DFT results

TiFe5Si2 [P4/mmm], (112) surface by r2SCAN meta-GGA => work function 4.49 eV
AlNi5Ge (0 0 1) surface [P4/mmm] by r2SCAN meta-GGA => work function 4.97 eV
Zn12Mo (3 1 0) surface [Im-3] by r2SCAN meta-GGA => work function 4.30 eV
CoTe3 (11-21) surface [P-31m], NM calculation by r²SCAN+rVV10 => work function 5.03 eV
SrNi2B2C [I4/mmm], (101) surface, no spin by r2SCAN meta-GGA => work function 1.91 eV
FeSn4 [P4/mmm], (001) surface by r2SCAN meta-GGA => work function 4.03 eV
RbPdGa4Ge2 [P4/mmm], (001) surface by r²SCAN+rVV10 => work function 2.20 eV
Ir2SnAs4Te [Pnnm], (010) surface by r2SCAN meta-GGA => work function 4.85 eV
Sn6Mn6Hf (10-11) surface [P6/mmm] by r2SCAN meta-GGA => work function 4.40 eV
RhNiTa6 (3 1 2) surface [Pm-3], NM calculation by r2SCAN meta-GGA => work function 3.90 eV
CoVB3 (1 5 1) surface [Cmcm], NM calculation by DFT (PBEsol) => work function 4.88 eV
Sn3Al5In7Zr5 (1 0 1) surface [F222] by DFT-LDA => work function 4.27 eV
LuLa4ON4 (1 0 0) surface [C2/m] by r²SCAN+rVV10 => work function 2.57 eV
GaFe8 (3 1 0) surface [C2/m] by r2SCAN meta-GGA => work function 3.93 eV
Ti3IrO [Pnma], (001) surface by r2SCAN meta-GGA => work function 3.02 eV
InY3N (2 1 1) surface [Pm-3m] by r2SCAN meta-GGA => work function 2.86 eV